First-principles data

| Crystal | Space group | Case | Theory | Remark | Result |
|---|---|---|---|---|---|
| SrIn2O4 | Pnma | La on Sr's site | HSE06 | further charges may be stable | charge-state transition level (+/0) referenced to the VBM 3.46 eV; charge-state transition level (+/0) under the CBM 0.02 eV |
| Ca(SCN)2 | C2/c, monoclinic | Si_N center | r²SCAN with HSE06 band edges | - | charge-state transition level (3+/2+) referenced to the VBM 0.69 eV; charge-state transition level (3+/2+) under the CBM 3.90 eV; charge-state transition level (2+/+) referenced to the VBM 0.75 eV; charge-state transition level (2+/+) under the CBM 3.84 eV; charge-state transition level (0/-) referenced to the VBM 2.90 eV; charge-state transition level (0/-) under the CBM 1.70 eV |
| Cu2SiSeS2 | Imm2, orthorhombic | F_Se center | r²SCAN with HSE06 band edges | - | charge-state transition level (+/-) referenced to the VBM 0.59 eV; charge-state transition level (+/-) under the CBM 0.68 eV |
| potassium yttrium fluoride KY3F10 | Fm-3m, cubic | O_F center, site (0.39, 0.39, 0.39), multiplicity 32, Wyckoff letter f | HSE06 | - | charge-state transition level (3+/2+) referenced to the VBM 0.44 eV; charge-state transition level (3+/2+) under the CBM 8.73 eV; charge-state transition level (2+/+) referenced to the VBM 1.53 eV; charge-state transition level (2+/+) under the CBM 7.64 eV; charge-state transition level (+/0) referenced to the VBM 1.58 eV; charge-state transition level (+/0) under the CBM 7.58 eV |
| monoclinic ZrO2 | - | Cl_O-Sc_Zr pair | PBE0 | the host may rearrange around Cl_O–Sc_Zr(+4) | charge-state transition level (4+/2+) referenced to the VBM 0.67 eV |
| Ca4GeN4 | P21/c, monoclinic | Ge_N center, Wyckoff 4e, x = 0.4, y = 0.52, z = 0.61 | r²SCAN with HSE06 band edges | further charges may be stable | charge-state transition level (0/-) referenced to the VBM 1.83 eV; charge-state transition level (0/-) under the CBM 0.62 eV |
| CdGeN2 | Pna21, orthorhombic | H_i center | r²SCAN with HSE06 band edges | - | charge-state transition level (+/0) referenced to the VBM 2.25 eV; charge-state transition level (+/0) under the CBM 0.02 eV |
| silver copper niobium selenide AgCu2NbSe4 | P-42m, tetragonal | F_Se center | r²SCAN+rVV10 with HSE06 band edges | - | charge-state transition level (+/0) referenced to the VBM 1.28 eV; charge-state transition level (+/0) under the CBM 0.74 eV |
| HP2-SiS2 | - | F_S center, Wyckoff 4e, x = 0.41, y = 0.14, z = 0.58 | DD-RSH-CAM | - | charge-state transition level (+/0) referenced to the VBM 2.33 eV; charge-state transition level (+/0) under the CBM 2.36 eV; charge-state transition level (0/-) referenced to the VBM 3.39 eV; charge-state transition level (0/-) under the CBM 1.30 eV |
| LiC2O2 | C2/m, monoclinic | F_O center, Wyckoff site 4i, x = 0.19, y = 0, z = 0.13 | HSE06 | - | charge-state transition level (+/0) referenced to the VBM 2.03 eV; charge-state transition level (+/0) under the CBM 1.67 eV; charge-state transition level (0/-) referenced to the VBM 2.45 eV; charge-state transition level (0/-) under the CBM 1.25 eV |
| Tl2GeSe3 | P-1 | interstitial H | r²SCAN+rVV10 with HSE06 band edges | - | charge-state transition level (+/-) referenced to the VBM 0.83 eV; charge-state transition level (+/-) under the CBM 0.77 eV |
| Cu4CdZnSn2S8 | P-42m, tetragonal | In_Cd center | r²SCAN with HSE06 band edges | - | charge-state transition level (+/0) referenced to the VBM 1.12 eV; charge-state transition level (+/0) under the CBM 0.01 eV |
| Mg2SnGeP4 | I-4, tetragonal | V_Mg center, on the 2a site, fractional coordinates 0, 0, 0 | HSE06 | - | charge-state transition level (4+/2+) referenced to the VBM 0.02 eV; charge-state transition level (4+/2+) under the CBM 2.25 eV; charge-state transition level (2+/+) referenced to the VBM 0.75 eV; charge-state transition level (2+/+) under the CBM 1.52 eV; charge-state transition level (-/2-) referenced to the VBM 0.94 eV; charge-state transition level (-/2-) under the CBM 1.33 eV |
| K3(SeO4)F | I4/mcm | interstitial O | r²SCAN with HSE06 band edges | - | charge-state transition level (+/0) referenced to the VBM 1.59 eV; charge-state transition level (+/0) under the CBM 4.62 eV; charge-state transition level (0/-) referenced to the VBM 3.75 eV; charge-state transition level (0/-) under the CBM 2.46 eV; charge-state transition level (-/2-) referenced to the VBM 5.04 eV; charge-state transition level (-/2-) under the CBM 1.18 eV |
| Cu2In2Te3S | C2, monoclinic | F_Te center, on the 2a site, fractional coordinates 0, 0.76, 0 | r²SCAN+rVV10 with HSE06 band edges | - | charge-state transition level (+/-) referenced to the VBM 0.69 eV; charge-state transition level (+/-) under the CBM 0.30 eV |
| SrB2S4 | P21/c, monoclinic | H_i center | DD-RSH-CAM | - | charge-state transition level (+/-) referenced to the VBM 1.89 eV; charge-state transition level (+/-) under the CBM 2.60 eV |